crystal & system & functional & remark & ¹⁷O C_Q [MHz] & electric field gradient asymmetry parameter \\
\hline
amorphous In-Ga oxide (In:Ga = 3:1) & O atom (bonded to 4 In; 3.29 Å from the defect) at an O vacancy holding one H (charge +1; as H on metal; the missing O was bonded to 4 In; nearest metals In at 2.2 Å, In at 2.3 Å, In at 2.3 Å, In at 2.4 Å and In at 3.6 Å) & r2SCAN meta-GGA & such values missed their lab check; a learned potential made the glass & -2.76 & 0.26 \\